Computed values

GGA-PBEsol gives Mo5V (space group C2/m) a volume of 15 Å³/atom.
EAM (force field) predicts that WPd4 (space group #87) has a volume of 16 Å³/atom.
PET-MAD-S 1.6 (machine-learned potential) predicts that TaNb2Mo13 (space group P4/mmm) has a volume of 16 Å³/atom.
PET-OMat-S (machine-learned potential) gives PdNi4Cu4In3 (space group P3m1) (at 3 GPa) a volume of 14 Å³/atom.
PET-OMat-S (machine-learned potential) predicts that TaMnIrNi (space group Pmmm) has a volume of 14 Å³/atom.
GGA-PBEsol gives WC-type RuB (at 6 GPa) a volume of 10 Å³/atom.
PET-OMat-S (machine-learned potential) predicts that Co4NiCu3 (space group #166) (at 5 GPa) has a volume of 11 Å³/atom.
MACE-MPA-0 (machine-learned potential) gives MgRh6Pt (space group #12) a volume of 14 Å³/atom.